Ca2 Mg1 (Cmcm)
functional: r2SCAN meta-GGA
Im ε<sub>inter</sub> at ħω = 3 eV: 3.3
Im ε<sub>inter</sub> at ħω = 5 eV: 2.5

Al2 Mn1 V1 (F-43m)
functional: r2SCAN meta-GGA
Im ε<sub>inter</sub> at ħω = 3 eV: 15
Im ε<sub>inter</sub> at ħω = 5 eV: 13

Y4RhPd2 (R-3m)
functional: r2SCAN meta-GGA
Im ε<sub>inter</sub> at ħω = 3 eV: 6.9
Im ε<sub>inter</sub> at ħω = 5 eV: 9.7

Co1 In1 Zn1 (Pmmm)
functional: r2SCAN meta-GGA
Im ε<sub>inter</sub> at ħω = 3 eV: 14
Im ε<sub>inter</sub> at ħω = 5 eV: 8.6

Y4NiGe8 (Pmm2)
functional: r2SCAN meta-GGA
Im ε<sub>inter</sub> at ħω = 0.5 eV: 61
Im ε<sub>inter</sub> at ħω = 0.75 eV: 41
Im ε<sub>inter</sub> at ħω = 1 eV: 26
Im ε<sub>inter</sub> at ħω = 1.25 eV: 23
Im ε<sub>inter</sub> at ħω = 1.5 eV: 20
Im ε<sub>inter</sub> at ħω = 2 eV: 17

Au2 Ce1 In1 (Fm-3m)
functional: r2SCAN meta-GGA
Im ε<sub>inter</sub> at ħω = 0.5 eV: 103
Im ε<sub>inter</sub> at ħω = 0.75 eV: 63
Im ε<sub>inter</sub> at ħω = 1 eV: 36
Im ε<sub>inter</sub> at ħω = 1.25 eV: 34
Im ε<sub>inter</sub> at ħω = 1.5 eV: 21
Im ε<sub>inter</sub> at ħω = 2 eV: 9.7

Fe1 Hf2 Pd1 (P4/mmm)
functional: r2SCAN meta-GGA
Im ε<sub>inter</sub> at ħω = 0.5 eV: 76
Im ε<sub>inter</sub> at ħω = 0.75 eV: 54
Im ε<sub>inter</sub> at ħω = 1 eV: 31
Im ε<sub>inter</sub> at ħω = 1.25 eV: 20
Im ε<sub>inter</sub> at ħω = 1.5 eV: 17
Im ε<sub>inter</sub> at ħω = 2 eV: 15

Y4ON3 (Pm-3m)
functional: r2SCAN meta-GGA
Im ε<sub>inter</sub> at ħω = 0.5 eV: 17
Im ε<sub>inter</sub> at ħω = 0.75 eV: 3.4
Im ε<sub>inter</sub> at ħω = 1 eV: 1.3
Im ε<sub>inter</sub> at ħω = 1.25 eV: 0.57
Im ε<sub>inter</sub> at ħω = 1.5 eV: 0.48
Im ε<sub>inter</sub> at ħω = 2 eV: 0.24

Ge1 N1 Ni1 Sr1 (P4/nmm)
functional: r2SCAN meta-GGA
Im ε<sub>inter</sub> at ħω = 3 eV: 5.7
Im ε<sub>inter</sub> at ħω = 5 eV: 5.8

Al1 Cu1 Ga1 Zr1 (Pmmm)
functional: r2SCAN meta-GGA
Im ε<sub>inter</sub> at ħω = 3 eV: 16
Im ε<sub>inter</sub> at ħω = 5 eV: 12

Pd3CuAl4 (R3)
functional: r2SCAN meta-GGA
Im ε<sub>inter</sub> at ħω = 0.5 eV: 10
Im ε<sub>inter</sub> at ħω = 0.75 eV: 22
Im ε<sub>inter</sub> at ħω = 1 eV: 32
Im ε<sub>inter</sub> at ħω = 1.25 eV: 29
Im ε<sub>inter</sub> at ħω = 1.5 eV: 25
Im ε<sub>inter</sub> at ħω = 2 eV: 16

Pd1 Pt1 Sn2 Sr1 (P4/nmm)
functional: r2SCAN meta-GGA
Im ε<sub>inter</sub> at ħω = 0.5 eV: 41
Im ε<sub>inter</sub> at ħω = 0.75 eV: 54
Im ε<sub>inter</sub> at ħω = 1 eV: 39
Im ε<sub>inter</sub> at ħω = 1.25 eV: 29
Im ε<sub>inter</sub> at ħω = 1.5 eV: 17
Im ε<sub>inter</sub> at ħω = 2 eV: 11

Co1 Ir4 Ru4 (I4/mmm)
functional: r2SCAN meta-GGA
Im ε<sub>inter</sub> at ħω = 0.5 eV: 207
Im ε<sub>inter</sub> at ħω = 0.75 eV: 114
Im ε<sub>inter</sub> at ħω = 1 eV: 89
Im ε<sub>inter</sub> at ħω = 1.25 eV: 69
Im ε<sub>inter</sub> at ħω = 1.5 eV: 58
Im ε<sub>inter</sub> at ħω = 2 eV: 43

Ba3 O9 Ta2 Yb1 (P-3m1)
functional: r2SCAN meta-GGA
Im ε<sub>inter</sub> at ħω = 3 eV: 0.05
Im ε<sub>inter</sub> at ħω = 5 eV: 2.1

Pt2 Sb2 Sr1 (I4/mmm)
functional: r2SCAN meta-GGA
Im ε<sub>inter</sub> at ħω = 3 eV: 9.0
Im ε<sub>inter</sub> at ħω = 5 eV: 7.3

Co7 Cr1 (P-6m2)
functional: r2SCAN meta-GGA
Im ε<sub>inter</sub> at ħω = 0.5 eV: 78
Im ε<sub>inter</sub> at ħω = 0.75 eV: 58
Im ε<sub>inter</sub> at ħω = 1 eV: 50
Im ε<sub>inter</sub> at ħω = 1.25 eV: 51
Im ε<sub>inter</sub> at ħω = 1.5 eV: 53
Im ε<sub>inter</sub> at ħω = 2 eV: 42

Ag1 Ga2 Sc1 (Cmcm)
functional: r2SCAN meta-GGA
Im ε<sub>inter</sub> at ħω = 3 eV: 15
Im ε<sub>inter</sub> at ħω = 5 eV: 7.9

C1 N1 Nb4 (C2/m)
functional: r2SCAN meta-GGA
Im ε<sub>inter</sub> at ħω = 3 eV: 17
Im ε<sub>inter</sub> at ħω = 5 eV: 12

Co2 La4 Pd1 (I-42d)
functional: r2SCAN meta-GGA
Im ε<sub>inter</sub> at ħω = 0.5 eV: 85
Im ε<sub>inter</sub> at ħω = 0.75 eV: 55
Im ε<sub>inter</sub> at ħω = 1 eV: 40
Im ε<sub>inter</sub> at ħω = 1.25 eV: 39
Im ε<sub>inter</sub> at ħω = 1.5 eV: 35
Im ε<sub>inter</sub> at ħω = 2 eV: 27

LaSc2Ge4 (Immm)
functional: r2SCAN meta-GGA
Im ε<sub>inter</sub> at ħω = 0.5 eV: 63
Im ε<sub>inter</sub> at ħω = 0.75 eV: 49
Im ε<sub>inter</sub> at ħω = 1 eV: 28
Im ε<sub>inter</sub> at ħω = 1.25 eV: 18
Im ε<sub>inter</sub> at ħω = 1.5 eV: 17
Im ε<sub>inter</sub> at ħω = 2 eV: 16

C1 Co2 Sc1 Si1 (Cmcm)
functional: r2SCAN meta-GGA
Im ε<sub>inter</sub> at ħω = 0.5 eV: 35
Im ε<sub>inter</sub> at ħω = 0.75 eV: 27
Im ε<sub>inter</sub> at ħω = 1 eV: 27
Im ε<sub>inter</sub> at ħω = 1.25 eV: 27
Im ε<sub>inter</sub> at ħω = 1.5 eV: 19
Im ε<sub>inter</sub> at ħω = 2 eV: 21

Bi1 Cu4 P2 Sr1 (P4/mmm)
functional: r2SCAN meta-GGA
Im ε<sub>inter</sub> at ħω = 3 eV: 9.5
Im ε<sub>inter</sub> at ħω = 5 eV: 7.4

ZrCu2As2 (P-3m1)
functional: r2SCAN meta-GGA
Im ε<sub>inter</sub> at ħω = 3 eV: 17
Im ε<sub>inter</sub> at ħω = 5 eV: 8.8

Co2NiPtAl4 (R-3m)
functional: r2SCAN meta-GGA
Im ε<sub>inter</sub> at ħω = 0.5 eV: 29
Im ε<sub>inter</sub> at ħω = 0.75 eV: 11
Im ε<sub>inter</sub> at ħω = 1 eV: 11
Im ε<sub>inter</sub> at ħω = 1.25 eV: 9.7
Im ε<sub>inter</sub> at ħω = 1.5 eV: 8.3
Im ε<sub>inter</sub> at ħω = 2 eV: 9.8